[HSE06-D3(BJ) on r²SCAN+rVV10 geometries] an antiparallel bilayer of PtSe2 on GaSe in AbbA CbA stacking, sites lettered from the bottom, anions in capitals, strained to a common lattice (remark: not checked against measurements; sensitive to the layer spacing, which this method didn't relax): energy with respect to the AbbA BaC stacking configuration = -13.38 meV per unit cell
[HSE06-D3(BJ) on r²SCAN+rVV10 geometries] antiparallel bilayer of PtS2 on GaS midway between AbbA BaC and AbbA CbA stacking, anion positions in capital letters, lowest plane first, strained to remove the lattice mismatch (remark: not checked against measurements; sensitive to the layer spacing, which this method didn't relax): energy with respect to the AbbA BaC stacking configuration = 17.92 meV per unit cell
[r²SCAN+rVV10] monolayer CdBr2 on monolayer InSe in antiparallel AbbA AcB stacking, anion positions in capital letters, lowest plane first, strained to remove the lattice mismatch (remark: not checked against measurements): energy with respect to the AbbA BaC stacking configuration = 71.53 meV per unit cell, interlayer separation measured between the facing planes of atoms = 3.877 Å, electrostatic potential offset between vacuum plateaus (top minus bottom) = 21.1 mV
[rev-vdW-DF2] monolayer ZrS2 on monolayer GaSe in antiparallel AbbA AcB stacking, anion positions in capital letters, lowest plane first, strained to remove the lattice mismatch (remark: not checked against measurements; sensitive to the choice of valence shells): energy with respect to the AbbA BaC stacking configuration = 56.39 meV per unit cell, interlayer separation measured between the facing planes of atoms = 3.635 Å
[r²SCAN+rVV10] antiparallel bilayer of HfS2 on GaS with its upper layer shifted 7/12 of the cell's long diagonal from AbbA AcB stacking, sites lettered from the bottom, anions in capitals, strained to a common lattice, AbbA BaC is at 1/3 (remark: not checked against measurements): energy with respect to the AbbA BaC stacking configuration = -0.89 meV per unit cell, interlayer separation measured between the facing planes of atoms = 3.148 Å, electrostatic potential offset between vacuum plateaus (top minus bottom) = -37.7 mV
[r²SCAN+rVV10] antiparallel bilayer of SnS2 on GaSe with its upper layer shifted 5/6 of the cell's long diagonal from AbbA AcB stacking, sites lettered from the bottom, anions in capitals, strained to a common lattice, AbbA BaC is at 1/3 (remark: not checked against measurements): energy with respect to the AbbA BaC stacking configuration = 45.98 meV per unit cell, interlayer separation measured between the facing planes of atoms = 3.574 Å, electrostatic potential offset between vacuum plateaus (top minus bottom) = -27.2 mV
[optB86b-vdW] antiparallel-stacked heterobilayer of SnS2 atop GaS with the stacking sequence AbbA CbA, anion positions in capital letters, lowest plane first, strained to remove the lattice mismatch (remark: not checked against measurements; sensitive to the choice of valence shells): energy with respect to the AbbA BaC stacking configuration = -2.89 meV per unit cell, interlayer separation measured between the facing planes of atoms = 3.028 Å
[r²SCAN+rVV10] antiparallel-stacked heterobilayer of HfSe2 atop GaSe with the stacking sequence AbbA CbA, anion positions in capital letters, lowest plane first, strained to remove the lattice mismatch (remark: not checked against measurements): energy with respect to the AbbA BaC stacking configuration = -11.95 meV per unit cell, interlayer separation measured between the facing planes of atoms = 3.182 Å, electrostatic potential offset between vacuum plateaus (top minus bottom) = -43.3 mV, wavenumber of the rigid-layer shear mode = 14.1 1/cm, wavenumber of the rigid-layer breathing mode = 25.5 1/cm, electron transfer from the bottom layer to the top layer = 0.73 ×10¹² cm⁻²